Computed values

ωB97X-D3(BJ) predicts that the product complex for the gas-phase ligand-exchange reaction Ta(CH3)3Cl2 + AlH3 → TaH(CH3)2Cl2 + AlH2(CH3) (spin-zero state) has an entropy relative to the separated reactants at 298 K and 1 bar of -145.6 J/(mol K), a tantalum–aluminum interatomic distance for the additional bond joining the reactants of 2.98 angstrom, a Mayer bond order of the additional Ta–Al bond between the two reactants of 0.29, a tantalum–hydrogen interatomic distance for the additional bond joining the reactants of 1.86 angstrom, a Mayer bond order of the additional Ta–H bond between the two reactants of 0.55 and a chlorine–aluminum interatomic distance for the additional bond joining the reactants of 2.26 angstrom.
ωB97X-D3(BJ) (ωB97X-V for some structures) gives the reactant complex of the gas-phase oxygen transfer Ru(PhEt) + N2O → RuO(PhEt) + N2 (triplet; PhEt: ethylbenzene) an entropy relative to the separated reactants at 298 K and 1 bar of -152.1 J/(mol K).
ωB97X-D3(BJ) gives the reactant complex of the gas-phase reaction Ru(chd)(CO)2 + SiH(OSiH3)3 → RuH(Si(OSiH3)3)(chd)(CO)2 (singlet; second reactant: a molecular model of a hydride; surface modeled: silica; chd: 1,3-cyclohexadiene) an entropy relative to the separated reactants at 298 K and 1 bar of -207.4 J/(mol K), a ruthenium–oxygen interatomic distance for the additional bond joining the reactants of 2.31 angstrom, a Mayer bond order of the additional Ru–O bond between the two reactants of 0.14 and a Hirshfeld group charge Q of the atoms originating from the first reactant of -0.02 e.
ωB97X-D3(BJ) gives the product complex for the gas-phase ligand-exchange reaction Al(CH3)2Cl + Zn(C2H5)2 → Al(C2H5)(CH3)2 + Zn(C2H5)Cl (spin-zero state) an entropy relative to the separated reactants at 298 K and 1 bar of -183.5 J/(mol K), a carbon–zinc interatomic distance for the additional bond joining the reactants of 2.12 angstrom, a Mayer bond order of the additional C–Zn bond between the two reactants of 0.60 and a Hirshfeld group charge Q of the atoms originating from the first reactant of -0.05 e.
ωB97X-D3(BJ) predicts that the reactant complex of the gas-phase protolysis InF3 + CH3OH → In(CH3O)F2 + HF (singlet) has an entropy relative to the separated reactants at 298 K and 1 bar of -132.8 J/(mol K) and a Hirshfeld group charge Q of the atoms originating from the first reactant of -0.27 e.
ωB97X-D3(BJ) predicts that the reactant complex of the gas-phase ligand exchange Nb(CH3)3Cl2 + AlH3 → NbH(CH3)3Cl + AlH2Cl (singlet) has an entropy relative to the separated reactants at 298 K and 1 bar of -161.6 J/(mol K), a niobium–aluminum interatomic distance for the additional bond joining the reactants of 2.82 angstrom, a Mayer bond order of the additional Nb–Al bond between the two reactants of 0.36, a carbon–aluminum interatomic distance for the additional bond joining the reactants of 2.09 angstrom, a Mayer bond order of the additional C–Al bond between the two reactants of 0.57 and a Hirshfeld group charge Q of the atoms originating from the first reactant of 0.11 e.
ωB97X-D3(BJ) predicts that the product complex of the gas-phase reaction SiCl(CH3)3 + Si(O)(OSiH3)3 → SiCl(CH2)(CH3)2 + Si(OH)(OSiH3)3 (doublet; second reactant: a molecular model of a non-bridging oxygen, which is an Si-O radical; surface modeled: silica) has an entropy relative to the separated reactants at 298 K and 1 bar of -185.2 J/(mol K), a Hirshfeld group charge Q of the atoms originating from the first reactant of 0.26 e and a spin density summed over the first reactant's atoms of 0.99.
ωB97X-D3(BJ) gives the reactant complex of the gas-phase reaction Hf(N(CH3)2)3Cp + SiH3NHSiH3 → Hf(N(SiH3)2)(N(CH3)2)2Cp + HN(CH3)2 (singlet; second reactant: a molecular model of an imide bridge; surface modeled: silicon nitride) an entropy relative to the separated reactants at 298 K and 1 bar of -191.9 J/(mol K) and a Hirshfeld group charge Q of the atoms originating from the first reactant of 0.10 e.
ωB97X-D3(BJ) gives an intermediate in the gas-phase ligand-exchange reaction Ta(CH3O)5 + BH3 → TaH(CH3O)4 + BH2OCH3 (singlet, both breaking and forming bonds present) an entropy relative to the separated reactants at 298 K and 1 bar of -170.2 J/(mol K), a tantalum–boron interatomic distance for the additional bond joining the reactants of 2.63 angstrom, a Mayer bond order of the additional Ta–B bond between the two reactants of 0.23 and a Hirshfeld group charge Q of the atoms originating from the first reactant of 0.24 e.
ωB97X-D3(BJ) gives the product complex for the gas-phase ligand-exchange reaction AlF3 + SiCl4 → AlClF2 + SiCl3F (spin-zero state) an entropy relative to the separated reactants at 298 K and 1 bar of -133.1 J/(mol K) and a Hirshfeld group charge Q of the atoms originating from the first reactant of -0.13 e.
ωB97X-D3(BJ) gives the product complex of the gas-phase silylation ScCp3 + SiH4 → Sc(SiH3)Cp2 + CpH (spin-zero state) an entropy relative to the separated reactants at 298 K and 1 bar of -113.4 J/(mol K) and a Hirshfeld group charge Q of the atoms originating from the first reactant of 0.26 e.
ωB97X-D3(BJ) predicts that the product complex of the gas-phase ligand exchange SnCl2 + Si2H6 → SnHCl + SiH3SiH2Cl (singlet) has an entropy relative to the separated reactants at 298 K and 1 bar of -150.4 J/(mol K) and a Hirshfeld group charge Q of the atoms originating from the first reactant of -0.01 e.
ωB97X-D3(BJ) predicts that the reactant adduct in the vapor-phase protolysis step MoO2I2 + HCOOH → MoO2(HCOO)I + HI (spin-zero state) has an entropy relative to the separated reactants at 298 K and 1 bar of -167.2 J/(mol K) and a Hirshfeld group charge Q of the atoms originating from the first reactant of -0.09 e.
ωB97X-D3(BJ) predicts that the post-reactive complex in the gas-phase abstraction reaction of H atoms with MoO2Br2 to give MoO2Br and HBr (calculated as a doublet) has an entropy relative to the separated reactants at 298 K and 1 bar of -78.1 J/(mol K), a Hirshfeld group charge Q of the atoms originating from the first reactant of -0.13 e and a spin density summed over the first reactant's atoms of 0.98.
ωB97X-D3(BJ) gives the product complex (PC) for Ni(CH2CHCH2)2 + CH3OH → Ni(CH2CHCH2)(CH3O) + CH3CHCH2 (protolysis, gas phase) (spin-zero state) an entropy relative to the separated reactants at 298 K and 1 bar of -146.4 J/(mol K) and a Hirshfeld group charge Q of the atoms originating from the first reactant of 0.27 e.
ωB97X-D3(BJ) predicts that the post-reactive complex in the gas-phase abstraction reaction of H atoms with AlF3 to give AlF2 and HF (calculated as a doublet) has an entropy relative to the separated reactants at 298 K and 1 bar of -66.9 J/(mol K), a Hirshfeld group charge Q of the atoms originating from the first reactant of -0.24 e and a spin density summed over the first reactant's atoms of 0.99.
ωB97X-D3(BJ) gives the reactant complex of the gas-phase reaction Al(CH3CH(CH3)O)(CH3)2 + Si(CH3)(OSiH3)3 → Al(CH3)3 + Si(OSiH3)3(OCH(CH3)2) (singlet; second reactant: a molecular model of a methyl; surface modeled: a low-k organosilicate) an entropy relative to the separated reactants at 298 K and 1 bar of -237.7 J/(mol K), an aluminum–oxygen interatomic distance for the additional bond joining the reactants of 1.88 angstrom, a Mayer bond order of the additional Al–O bond between the two reactants of 0.58 and a Hirshfeld group charge Q of the atoms originating from the first reactant of 0.06 e.
ωB97X-D3(BJ) predicts that the product complex for the gas-phase ligand-exchange reaction SnCl4 + Al(CH3)3 → Sn(CH3)Cl3 + Al(CH3)2Cl (spin-zero state) has an entropy relative to the separated reactants at 298 K and 1 bar of -155.2 J/(mol K), a chlorine–aluminum interatomic distance for the additional bond joining the reactants of 2.40 angstrom, a Mayer bond order of the additional Cl–Al bond between the two reactants of 0.47 and a Hirshfeld group charge Q of the atoms originating from the first reactant of -0.06 e.
ωB97X-D3(BJ) gives an intermediate in the gas-phase ligand-exchange reaction ScBr3 + AlH3 → ScHBr2 + AlH2Br (singlet, both breaking and forming bonds present) an entropy relative to the separated reactants at 298 K and 1 bar of -137.3 J/(mol K), a scandium–aluminum interatomic distance for the additional bond joining the reactants of 3.05 angstrom, a Mayer bond order of the additional Sc–Al bond between the two reactants of 0.21 and a Hirshfeld group charge Q of the atoms originating from the first reactant of 0.05 e.
ωB97X-D3(BJ) gives the reactant complex of the gas-phase abstraction AlH(CH3)2 + NH2 → Al(CH3)2 + NH3 (doublet) an entropy relative to the separated reactants at 298 K and 1 bar of -152.0 J/(mol K), an aluminum–nitrogen interatomic distance for the additional bond joining the reactants of 1.87 angstrom, a Mayer bond order of the additional Al–N bond between the two reactants of 0.89, a Hirshfeld group charge Q of the atoms originating from the first reactant of 0.00 e and a spin density summed over the first reactant's atoms of 0.50.
ωB97X-D3(BJ) gives the pre-reaction complex for the gas-phase abstraction reaction RhH(CO)4 + H → Rh(CO)4 + H2 (calculated as a doublet) an entropy relative to the separated reactants at 298 K and 1 bar of -48.4 J/(mol K), a Hirshfeld group charge Q of the atoms originating from the first reactant of -0.01 e and a spin density summed over the first reactant's atoms of 0.01.
ωB97X-D3(BJ) gives an intermediate of the gas-phase ligand exchange Cu(dmap)2 + BH3 → CuH(dmap) + BH2OCH(CH2N(CH3)2)(CH3) (doublet, with both the old and the new bonds; dmap: 1-dimethylamino-2-propoxide) an entropy relative to the separated reactants at 298 K and 1 bar of -162.6 J/(mol K), a copper–boron interatomic distance for the additional bond joining the reactants of 2.41 angstrom, a Mayer bond order of the additional Cu–B bond between the two reactants of 0.23, a Hirshfeld group charge Q of the atoms originating from the first reactant of 0.36 e and a spin density summed over the first reactant's atoms of 0.93.
ωB97X-D3(BJ) gives the reactant complex of the gas-phase insertion IrCl3 + SiH2 → Ir(SiH2Cl)Cl2 (triplet) an entropy relative to the separated reactants at 298 K and 1 bar of -150.6 J/(mol K), a chlorine–silicon interatomic distance for the additional bond joining the reactants of 3.15 angstrom, a Mayer bond order of the additional Cl–Si bond between the two reactants of 0.12, a Hirshfeld group charge Q of the atoms originating from the first reactant of -0.35 e and a spin density summed over the first reactant's atoms of 1.90.
ωB97X-D3(BJ) gives an intermediate of the gas-phase ligand exchange ScCp3 + Al(CH3)3 → Sc(CH3)Cp2 + Al(CH3)2Cp (singlet, both breaking and forming bonds present) an entropy relative to the separated reactants at 298 K and 1 bar of -197.9 J/(mol K) and a Hirshfeld group charge Q of the atoms originating from the first reactant of 0.16 e.